At the PBEsol+DMFT level, a Mn_{Ni} center (site 2 of 3) in Co₁₀IrNi₃ (P3m1, No. 156) (11.1% Mn) shows a highest long-lived on-site d-electron moment in the paramagnetic (PM) phase of 2.624 μB and a largest instantaneous d-shell magnetic moment of 3.088 μB.
At the PBEsol+DMFT level, a (001)-oriented film of HfO₄V (about 10 Å thick ({110} on the underlying tetragonal axes), with Se for the outermost O) shows a highest long-lived on-site d-electron moment in the paramagnetic (PM) phase of 1.908 μB and a largest instantaneous d-shell magnetic moment of 2.144 μB.
At the PBEsol+DMFT level, Sr2CoTeO6 (P21/c) shows a highest long-lived on-site d-electron moment in the paramagnetic (PM) phase of 2.838 μB and a largest instantaneous d-shell magnetic moment of 2.869 μB.
At the PBEsol+DMFT level, a neutral V_{Cr} center in Cr₃GaSe₈Zn₂ (R3̄m, No. 166) (28-atom cell) (remark: not the ground state) shows a highest long-lived on-site d-electron moment in the paramagnetic (PM) phase of 3.262 μB and a largest instantaneous d-shell magnetic moment of 3.465 μB.
At the PBEsol+DMFT level, LaNi₁₀Sr (Pmmm, No. 47) shows a highest long-lived on-site d-electron moment in the paramagnetic (PM) phase of 0.274 μB and a largest instantaneous d-shell magnetic moment of 1.027 μB.
At the PBEsol+DMFT level, a (010) film of Sc2NiAs (about 9 Å thick (on the ordered crystal's own axes), with Pt for the outermost Ni) shows a highest long-lived on-site d-electron moment in the paramagnetic (PM) phase of 0.056 μB, a largest instantaneous d-shell magnetic moment of 1.018 μB and a quasiparticle mass enhancement of 1.027.
At the PBEsol+DMFT level, a RuZr₅(100) slab (C2/m, No. 12) (5.1 Å film) shows a highest long-lived on-site d-electron moment in the paramagnetic (PM) phase of 0.094 μB, a largest instantaneous d-shell magnetic moment of 1.508 μB and a quasiparticle mass enhancement of 1.013.
According to PBEsol+DMFT, Cu2STe (I-42d) has a highest long-lived on-site d-electron moment in the paramagnetic (PM) phase of 0.014 μB, a largest instantaneous d-shell magnetic moment of 0.437 μB and a quasiparticle mass enhancement of 1.011.